DFT results

Calculations on the (11-20) surface of wurtzite CdTe in P63mc (14.0 Å film) with PBE yield an ionization potential (IP) of 5.35 eV. When CdTe (phase not stated) is measured, the ionisation energy is 5.78 eV (photothreshold).
Calculations on the (11-20) surface of SnGe3 in P3m1 (8.3 Å film, hydrogen-capped) with LDA yield a CBM depth below vacuum of 3.50 eV.